Simulation summary

CdHgS2 [P4/mmm]
functional: PBEsol
D(E) averaged from about 0.2 eV below to about 0.2 eV above E_F: 0.272 states/eV per atom
mean magnitude of the group velocity on the Fermi surface: 5.367 10⁵ m/s
Voigt–Reuss–Hill shear modulus: 28.68 GPa
Hill-averaged Young's modulus: 77.16 GPa
C11: 122.1 GPa
C12: 64.26 GPa

tetragonal ScTa2Ga4 [I4/mmm, #139], +0.75% biaxial strain in the (001) plane
functional: r²SCAN
D(E) averaged from about 0.2 eV below to about 0.2 eV above E_F: 0.358 states/eV per atom
E(ε) − E(0): 1.760 meV per atom
mean in-plane normal stress in the tension-positive convention: 2.160 GPa

Ca2Ir2Al [Immm], -1.5% uniaxial strain along [001]
functional: r²SCAN
D(E) averaged from about 0.2 eV below to about 0.2 eV above E_F: 0.368 states/eV per atom
E(ε) − E(0): 1.719 meV per atom
uniaxial normal stress (compression negative): -1.737 GPa

monoclinic Ta2MoS5Se [Cm, #8], +1.5% shear strain between [100] and [010]
functional: LDA
D(E) averaged from about 0.2 eV below to about 0.2 eV above E_F: 0.617 states/eV per atom

tetragonal Hf2Mn [I4/mmm, #139]
functional: r²SCAN
D(E) averaged from about 0.2 eV below to about 0.2 eV above E_F: 1.146 states/eV per atom
mean magnitude of the group velocity on the Fermi surface: 2.842 10⁵ m/s
Voigt–Reuss–Hill shear modulus: 51.90 GPa
Hill-averaged Young's modulus: 137.7 GPa
C11: 267.2 GPa
C12: 66.65 GPa

tetragonal NbCo2Al5 [I4/mmm, #139]
functional: PBEsol
D(E) averaged from about 0.2 eV below to about 0.2 eV above E_F: 0.187 states/eV per atom

orthorhombic Co6PtNi [Pmm2, #25]
functional: PBEsol
D(E) averaged from about 0.2 eV below to about 0.2 eV above E_F: 0.933 states/eV per atom
spin polarization near E_F: -63.11 %
largest atomic spin magnetic moment: 1.693 μB

SnNi3S4 [P-43m]
functional: PBEsol+SOC
D(E) averaged from about 0.2 eV below to about 0.2 eV above E_F: 0.890 states/eV per atom

trigonal LiAu2F6 [P321, #150], on the lattice of LiCu2F6
functional: r²SCAN
D(E) averaged from about 0.2 eV below to about 0.2 eV above E_F: 0.376 states/eV per atom

monoclinic Zr4Pt2NiPd [Pm, #6], +1.6% biaxial strain in the (001) plane
functional: HSE06
D(E) averaged from about 0.2 eV below to about 0.2 eV above E_F: 0.476 states/eV per atom
E(ε) − E(0): 4.402 meV per atom
mean in-plane normal stress in the tension-positive convention: 2.501 GPa

RhPt2Cu4Ni [I4/mmm], -0.5% biaxial strain in the (001) plane
functional: r2SCAN+SOC
D(E) averaged from about 0.2 eV below to about 0.2 eV above E_F: 1.210 states/eV per atom
E(ε) − E(0): 0.380 meV per atom
mean in-plane normal stress in the tension-positive convention: -0.854 GPa

orthorhombic Zr5In [Cmmm, #65], on the lattice of Ti5In
functional: PBEsol
D(E) averaged from about 0.2 eV below to about 0.2 eV above E_F: 0.899 states/eV per atom

rhombohedral MgCdPt3Si [R3m, #160]
functional: LDA
D(E) averaged from about 0.2 eV below to about 0.2 eV above E_F: 0.210 states/eV per atom

monoclinic WMo2Te6 [C2/m, #12], +2.4% biaxial strain in the (001) plane, other dimensions held
functional: optB88-vdW
remark: doubtful: the average over energy may be far from the value at the Fermi level itself, and can even change the other way
D(E) averaged from about 0.2 eV below to about 0.2 eV above E_F: 0.601 states/eV per atom

tetragonal Sc5PSe4 [I4/m, #87], +0.8% uniaxial strain along [100]
functional: vdW-DF-cx
D(E) averaged from about 0.2 eV below to about 0.2 eV above E_F: 0.500 states/eV per atom

CrIr2Rh [P4/mmm]
functional: r²SCAN
D(E) averaged from about 0.2 eV below to about 0.2 eV above E_F: 0.767 states/eV per atom
mean magnitude of the group velocity on the Fermi surface: 5.519 10⁵ m/s
spin polarization near E_F: 33.49 %
largest atomic spin magnetic moment: 2.561 μB